formula & symmetry & functional & abs. cross section per particle volume (small sphere in water, 400–700 nm) [μm²/μm³] & abs. cross section per particle volume (small sphere in water, 700–1350 nm) [μm²/μm³] \\
\hline
Sn$_4$InPd$_3$Sr$_2$ & P$\bar{4}$m2 & r²SCAN & 24 & 7.4 \\
BiInCa & Pnma & r²SCAN+rVV10 & 13 & 4.2 \\
SnIn$_3$Ag$_4$Ba$_2$ & P$\bar{4}$m2 & r²SCAN & 30 & 4.8 \\
Sn$_2$AgMg$_3$ & P4/mmm & r²SCAN & 11 & 1.5 \\
MgAgTe$_2$ & Amm2 & r²SCAN+rVV10 & 17 & 9.3 \\
Ni$_2$ZrP$_2$ & P$\bar{3}$m1 & r²SCAN & 15 & 8.2 \\
Rh$_2$FeNp & P4/mmm & r²SCAN & 12 & 5.5 \\
Rh$_4$SiAs$_3$ & Pm & r²SCAN & 11 & 4.2 \\
Pt$_9$La$_2$Ca & R$\bar{3}$m & r²SCAN & 15 & 4.7 \\
Y8Te4Se3S & R-3m & r²SCAN+rVV10 & 30 & 8.5 \\
CaCu6Al5 & Fddd & r²SCAN & 13 & 4.2 \\
La2Cu & I4/mmm & r²SCAN & 20 & 4.7 \\
B1 LaTe & - & r²SCAN+rVV10 & 20 & 24 \\
AgPdY$_2$ & P2$_1$/m & r²SCAN & 29 & 6.6 \\
CrW$_8$ & I4/mmm & r²SCAN & 10 & 5.0 \\
Fe$_5$W & P4/mmm & r²SCAN & 12 & 4.4 \\